At the DFT-HSE06 level, oxygen interstitial near the heterointerface of an amorphous Hf$_{0.5}$Zr$_{0.5}$O$_2$ film on amorphous SiO$_2$ (depth of 1.2 Å in amorphous Hf$_{0.5}$Zr$_{0.5}$O$_2$ from interface 1, 3 Zr neighbor(s) in charge state +1, 3 Zr neighbor(s) in charge state -2) (remark: one site in one model; a metastable level; includes a wider rearrangement of the stack; the defect moves or rebonds away from this site; this method missed its lab check) shows a vertical level above valence band of amorphous Hf0.5Zr0.5O2 (charge -1 to -2) of 3.21 eV, a relaxation energy after the vertical transition (charge -1 to -2) of 1.93 eV and a mass-weighted displacement ΔQ between the charge states (-1/-2) of 6.0 amu^½ Å.